SrCu2(TeO3)2Cl2 (P21) by DFT-r2SCAN => shortest Te–O bond length 1.88 Å, shortest Cu–O bond length 1.93 Å, shortest Cu–Cl bond length 2.31 Å, shortest Sr–O bond length 2.46 Å
Zr3PdPt2In2Ga (Amm2) by DFT-r2SCAN => ΔHf -0.91 eV/atom
FePdCu (C2/m) by DFT-r2SCAN => NN Fe–Fe separation 2.54 Å, shortest Pd–Cu bond length 2.56 Å
SrCaMgAs2 (Cmc21) by r2SCAN+SOC => r²SCAN bandgap including SOC 1.26 eV
Y3Ru2Sn3 (C2/m) by DFT-r2SCAN => unscreened Drude plasma energy 3.23 eV, lowest principal unscreened plasma frequency 2.76 eV, energy of the lowest plasmon mode 14.27 eV, absorptance averaged over the solar spectrum in the opaque limit 44 %, daylight transmittance of a 10 nm film 24 %, spectral width of the indefinite-permittivity range 0.00 eV
La(NO3)3 (P21/c) by DFT-HSE06 => computed smallest direct band-gap energy Eg,dir 5.33 eV, computed band gap with SOC 5.31 eV
CaPt3In2 (P6/mmm) by DFT-r2SCAN => density of states at the Fermi energy including spin-orbit interaction 0.31 per eV per atom
K3Pr3ZrS8 (R-3m) by r2SCAN+rVV10 shifted to the HSE06 gap => long-wavelength refractive index 2.23, electronic dielectric constant 4.95, 589 nm refractive index 2.37, long-wavelength birefringence 0.178, birefringence value (Δn) at λ = 589 nm 0.236, direct absorption edge (α = 1 μm⁻¹) 3.16 eV